First-principles data

| formula | symmetry | theory | remark | E_mix (ref. Zr5AlSn3 and Zr5GaSn3, both P63/mcm) [meV atom⁻¹] |
|---|---|---|---|---|
| Zr10AlGaSn6 | P-31m, trigonal | rVV10 | doubtful: it includes the strain energy of another functional's geometry | 0.915 |